crystal & space group & system & method & remark & result \\
\hline
A-lanthanum oxide & - & carbon interstitial defect & DD-RSH-CAM & - & distance from the C atom to its nearest neighbour, O (charge +4) 1.26 Å; distance from the C atom to its nearest neighbour, O (charge +2) 1.25 Å; distance from the C atom to its nearest neighbour, O (charge 0) 1.30 Å; distance from the C atom to its nearest neighbour, O (charge -1) 1.36 Å; distance from the C atom to its nearest neighbour, O (charge -2) 1.38 Å \\
rhombohedral barium titanate & - & carbon incorporated on the titanium sublattice & HSE06 & - & distance from the C atom to its nearest neighbour, O (charge +4) 1.29 Å; displacement of the C atom from the lattice site (charge +4) 0.90 Å; distance from the C atom to its nearest neighbour, O (charge +3) 1.28 Å; displacement of the C atom from the lattice site (charge +3) 0.86 Å; distance from the C atom to its nearest neighbour, O (charge 0) 1.28 Å; displacement of the C atom from the lattice site (charge 0) 0.98 Å \\
rutile tin dioxide & P4$_2$/mnm & carbon interstitial defect & r2SCAN & - & distance from the C atom to its nearest neighbour, O (charge +4) 1.30 Å; distance from the C atom to its nearest neighbour, O (charge +2) 1.41 Å \\
YAG (Y3Al5O12) & Ia-3d & C on O's site & HSE06 & this charge state isn't settled & distance from the C atom to its nearest neighbour, O (charge +4) 1.27 Å; displacement of the C atom from the lattice site (charge +4) 1.72 Å; distance from the C atom to its nearest neighbour, O (charge +2) 1.53 Å; displacement of the C atom from the lattice site (charge +2) 1.24 Å; distance from the C atom to its nearest neighbour, O (charge +1) 1.51 Å; displacement of the C atom from the lattice site (charge +1) 0.66 Å \\
ZrO2 & Pca21 & C on Zr's site & DD-RSH-CAM & - & distance from the C atom to its nearest neighbour, O (charge 0) 1.26 Å; displacement of the C atom from the lattice site (charge 0) 1.31 Å; distance from the C atom to its nearest neighbour, O (charge -2) 1.28 Å; displacement of the C atom from the lattice site (charge -2) 1.66 Å \\
alpha-alumina & - & carbon interstitial defect & HSE06 & - & distance from the C atom to its nearest neighbour, O (charge +4) 1.29 Å; distance from the C atom to its nearest neighbour, O (charge +2) 1.46 Å; distance from the C atom to its nearest neighbour, O (charge 0) 1.30 Å; distance from the C atom to its nearest neighbour, O (charge -1) 1.37 Å; distance from the C atom to its nearest neighbour, O (charge -2) 1.51 Å \\
wurtzite BeO & P63mc & C on Be's site & DD-RSH-CAM & - & distance from the C atom to its nearest neighbour, O (charge -1) 1.17 Å; displacement of the C atom from the lattice site (charge -1) 1.66 Å; distance from the C atom to its nearest neighbour, O (charge -2) 1.26 Å; displacement of the C atom from the lattice site (charge -2) 1.74 Å; distance from the C atom to its nearest neighbour, O (charge -3) 1.36 Å; displacement of the C atom from the lattice site (charge -3) 1.80 Å \\
cubic Sc2O3 & Ia-3 & C on Sc's site, on the 24d site with 6 O neighbours at a mean 2.12 Å & r2SCAN & - & distance from the C atom to its nearest neighbour, O (charge +1) 1.29 Å; displacement of the C atom from the lattice site (charge +1) 1.04 Å; distance from the C atom to its nearest neighbour, O (charge -1) 1.34 Å; displacement of the C atom from the lattice site (charge -1) 0.83 Å \\